Simulation summary

With DFT (PBEsol), we obtain for NiAs-type BaO (P63/mmc) (-1% biaxial strain in the (10-10) plane) (remark: doubtful: two programs disagree under PBEsol) a hole conductivity effective mass (directional harmonic mean) of 0.767 m₀.

With r²SCAN+D3(BJ), we obtain for HfZr2S3Se3 (Cm) (+1.6% (001) biaxial strain, out-of-plane dimension fixed) a hole conductivity effective mass (directional harmonic mean) of 0.766 m₀, a strain energy of 5.743 meV per atom and a mean in-plane stress σ∥ (positive = tensile) of 2.415 GPa.

Calculations on Pb4GeSe4Te (R3m) with LAK (remark: doubtful) yield a hole conductivity effective mass (directional harmonic mean) of 0.126 m₀.

With TASK, we obtain for ZnHF (Pmn2_1) (in the unit cell of MgHF) a hole conductivity effective mass (directional harmonic mean) of 0.651 m₀ and an optical transition energy (median) of 8.272 eV.

Calculations on ordered ZnSe0.125Te0.875 (Pmm2) with DFT (PBEsol) yield a hole conductivity effective mass (directional harmonic mean) of 0.210 m₀.

Calculations on C4H7BrINS2 (Cc) (uniaxially strained by -4.5% along [100]) with rVV10 yield a hole conductivity effective mass (directional harmonic mean) of 2.150 m₀, a strain energy of 0.441 meV per atom and a tension-positive uniaxial stress of -0.206 GPa.

Calculations on MnGe4Se5 (I4) with HISS (remark: not the ground state) yield a hole conductivity effective mass (directional harmonic mean) of 0.293 m₀ and a highest spin magnetic moment among all atomic sites of 4.672 Bohr magnetons.

With DFT-LDA, we obtain for YOBr (P4/nmm) a hole conductivity effective mass (directional harmonic mean) of 0.937 m₀.

Calculations on CsScSSe (R3m) with DFT (PBEsol) yield a hole conductivity effective mass (directional harmonic mean) of 0.426 m₀, an arithmetic mean of the Voigt and Reuss shear moduli of 28.42 GPa, a Hill-averaged Young's modulus of 70.86 GPa, an elastic tensor component C11 of 82.11 GPa and an elastic tensor component C12 of 24.17 GPa.

With r2SCAN meta-GGA, we obtain for ordered Si0.5Ge0.5S2 (P1) (remark: doubtful) a hole conductivity effective mass (directional harmonic mean) of 1.232 m₀.

With DFT (PBEsol), we obtain for PbCaZnS3 (Cmcm) a hole conductivity effective mass (directional harmonic mean) of 0.602 m₀.

With rev-vdW-DF2, we obtain for ordered W0.75Mo0.25Se1.5Te0.5 (Pmm2) (applied [010]–[001] shear of +2.25%) (remark: doubtful) a hole conductivity effective mass (directional harmonic mean) of 0.628 m₀.